First-principles data

1. MgMn₂O₈ in P3̄m1: r²SCAN+D3(BJ) (remark: doubtful) m_e* 3.09 m₀
2. magnesium hafnate in R3̄: GGA-PBEsol (remark: doubtful) hole conductivity effective mass (directional harmonic mean) 2.106 m₀
3. Be₂SeTe in I4̄2d: r²SCAN atomic volume 19.9 A^3/atom
4. YSc₃S₈ in P1: r²SCAN average distance between Sc and its 7 nearest neighbours 2.674 angstrom
5. Nb₄N₅ in I4/m, (001)-plane biaxial strain: +0.8%: HSE density of states within about 0.2 eV of the Fermi energy 0.163 states/eV per atom, E_strain 2.709 meV per atom, average in-plane stress (tensile positive) 4.794 GPa
6. CsBeBr₃ in Cmc2₁: PBEsol+D3(BJ) theoretical band gap 4.47 eV
7. MgCd₃S₃Te in Pmn2₁, in the MgHg₃S₃Te lattice: HSE theoretical direct gap E_g,dir 2.304 eV
8. AgAlSnTe₄ in I4̄: MACE-MPA-0+D3(BJ) (machine-learned potential) Hill shear modulus 13.23 GPa, E_Hill 34.75 GPa, c11 39.64 GPa, c12 23.79 GPa, c13 27.56 GPa, c33 42.93 GPa